DFT results

Crystal	Case	Method	Remark	Energy change per molecule on reaction of the gas with the uncoated surface (negative if energy is released) [eV]	Monolayer formation energy per unit area from the uncoated surface and the gas (negative if favourable) [eV/nm²]	Work function of the bare surface [eV]
clean copper (111) surface	ordered monolayer of the carboxylic acid C13H10O2 (R-COOH → RCOO* + ½ H2, R = biphenyl-4-yl), coverage 5.21 molecules nm⁻², 2 per surface cell	rev-vdW-DF2	not checked against measurements	-1.13	-5.9	5.08